atomic H adsorbed on Rh(111) precovered with 1.9 (EtCp) per nm², 1.57 nm² cell
functional: rev-vdW-DF2
q_ads (Bader): -0.18 e
work-function difference between the surface with and without the adsorbate: 0.01 eV
largest harmonic frequency of the adsorbed species: 1116 cm^-1

W(110) (clean surface), reaction [CH2O]* + Mo(cht)(CO)3 → [CH2O]Mo(cht)(CO)2* + CO (Mo(cht)(CO)3 = tricarbonyl(cycloheptatriene)molybdenum) at a full inhibitor layer of trimethoxy(propyl)silane (bound by Si(nPr)(OMe)3 → SiC5H13O2* + CH2O* + ½ H2; 2.0 per nm²), 1.48 nm² cell
functional: rev-vdW-DF2//r2SCAN+rVV10
remark: not checked against measurements; from a constrained structure, not a true saddle; the constraint may raise the top
transition-state energy relative to the separated reactants: 1.74 eV
activation barrier from the adsorbed state: 2.52 eV

CH3N(CH2)CHCH(O)N(CH3)CH3 adsorbed on Co(0001)
functional: rev-vdW-DF2
q_ads (Bader): -0.98 e
change in work function due to adsorption of one adsorbate per 0.85 nm²: -1.58 eV
largest harmonic frequency of the adsorbed species: 3046 cm^-1

β-silicon nitride, O interstitial defect complexed with an Al-on-Si substitution, charge +1, spin 1, about C1 symmetry
functional: DD-PBE0 on HSE06 geometries
sum of Al atomic spin populations: -0.01 electrons
sum of N atomic spin populations: 1.58 electrons
sum of O atomic spin populations: 0.41 electrons
sum of Si atomic spin populations: 0.01 electrons

atomic O adsorbed on TiN(111), with a full layer of O in the places of the next N, coverage 1.08 per nm²
functional: r2SCAN+rVV10
remark: an idealized termination; a bond of the surface opens
adsorbate net charge from Bader analysis: -0.84 e
ΔΦ_ads: 0.57 eV
magnitude of the net Hirshfeld spin moment on the adsorbate: 0.00 Bohr magnetons

loss of one Cl atom from adsorbed MoCl5 to the Mo(110) surface, leaving MoCl4* and Cl*, at a chlorine precoverage of 5.3 atoms per nm², 1.12 nm² cell
functional: rev-vdW-DF2
remark: this method puts whole depositions too far uphill; the layer rearranges into a higher form than its reference, and a lower one may exist; it may split as it lands
ΔE_rxn (species adsorbed separately): -1.01 eV

amorphous SiO2 bearing 4.1 OH per nm², with adsorbed CH3F, coverage 0.69 per nm², intact
functional: RPBE-D3//r2SCAN+rVV10
remark: the same calculation in r2SCAN+rVV10 missed its lab check; one small patch, and a learned potential made the glass; the surface is metastable, as it has a lower form
adsorbate binding energy Eb (more negative = stronger binding): -0.50 eV

a-Si2N2O surface with 1.7 NH2 nm⁻², 3.4 OH nm⁻² and 3.4 NH nm⁻², reaction O-[C3H9Si]* + MoCl5 → O-MoCl4* + [C3H9Si]Cl at a full inhibitor layer of (dimethylamino)trimethylsilane (bound by SiMe3(NMe2) + H* → SiC3H9* + C2H7N; 2.5 per nm²), 1.18 nm² cell
functional: rev-vdW-DF2//r2SCAN+rVV10
remark: not checked against measurements; its edge-sharing tetrahedra may be unusually reactive; one patch of a glass that a learned potential made; the slab has a lower form
E(separated products) − E(separated reactants): -0.17 eV

dissociative electron attachment to gas-phase SnH3(NH2) forming NH2⁻ and SnH3
functional: ωB97M-V//ωB97X-D3(BJ)
remark: not checked against measurements
reaction threshold energy from thermochemistry at 0 K: 2.45 eV

silicon-I, Cu interstitial defect complexed with a substitutional Al dopant, charge 0
functional: r²SCAN
remark: such values missed their lab check; one k-point can split like atoms by about 0.3 eV; the frozen core may make Si's shifts 10 to 20% too large
initial-state Si 2p core-level shift (CLS) in binding energy vs. pristine bulk, mean over 3 atoms 2.3 Å from the defect centre: -0.26 eV
initial-state Si 2p core-level shift (CLS) in binding energy vs. pristine bulk, mean over 3 atoms 3.2 Å from the defect centre: 0.18 eV
Si 2p binding energy shift relative to defect-free bulk in the initial-state approximation (single atom 3.6 Å from the defect centre): -0.44 eV
initial-state Si 2p core-level shift (CLS) in binding energy vs. pristine bulk, mean over 3 atoms 3.7 Å from the defect centre: 0.19 eV
Si 2p binding energy shift relative to defect-free bulk in the initial-state approximation (single atom 4.0 Å from the defect centre): -0.03 eV
initial-state Si 2p core-level shift (CLS) in binding energy vs. pristine bulk, mean over 3 atoms 4.8 Å from the defect centre: -0.07 eV

NaCl-type AlN with zinc substituting for 12.5% of the cations and charge-balancing vacancies at 4.17% of the nitrogen positions, stress-free, one quasi-random Al42Zn6N46 cell
functional: PBEsol
remark: the same calculation in HSE06 missed its lab check
calculated energy gap (counting any defect levels): 0.6 eV

free-standing rock-salt (Fm-3m) MgO(210) slab with 14 cation layers, bare
functional: r2SCAN+rVV10
remark: not checked against measurements
layer-averaged bond length for cation layer 1 (layer 1 outermost, both faces averaged): 2.033 Å
layer-averaged bond length for cation layer 2 (layer 1 outermost, both faces averaged): 2.044 Å
layer-averaged bond length for cation layer 3 (layer 1 outermost, both faces averaged): 2.093 Å
layer-averaged bond length for cation layer 4 (layer 1 outermost, both faces averaged): 2.089 Å
layer-averaged bond length for cation layer 5 (layer 1 outermost, both faces averaged): 2.102 Å
layer-averaged bond length for cation layer 6 (layer 1 outermost, both faces averaged): 2.087 Å

amorphous In-Ga oxide (In:Ga = 1:1), O atom (bonded to 3 In and 1 Ga; 2.95 Å from the defect) at interstitial H (charge -1; as H on metal; nearest metals Ga at 1.7 Å, In at 2.0 Å, Ga at 2.7 Å, In at 3.3 Å and In at 3.3 Å)
functional: LAK on r2SCAN geometries
remark: such values missed their lab check; a learned potential made the glass; usually not the lowest form at this charge
¹⁷O C_Q: 1.65 MHz

Sn in place of one Ru atom in the top plane of the Ru(0001) surface
functional: rev-vdW-DF2
Δz of Sn from the topmost clean-surface atoms (positive outward): 0.51 Å
off-site displacement of Sn: 0.51 Å
minimum Sn–Ru interatomic distance: 2.83 Å
net Bader charge of Sn: 0.32 e
maximum host-atom displacement: 0.08 Å

CH3C(CH2)CH2 on Al-terminated θ-CuAl2(001)
functional: r2SCAN+rVV10//rev-vdW-DF2
remark: the same calculation in rev-vdW-DF2 missed its lab check
ΔEf [CH4(g)/H2(g) reference]: 2.91 eV

Rh2O3 (space group Pbcn)
functional: optB88-vdW//rev-vdW-DF2
remark: not checked against measurements
enthalpy of formation at 298 K from solid Rh and O2 gas at 1 bar (harmonic approximation): -0.891 eV/atom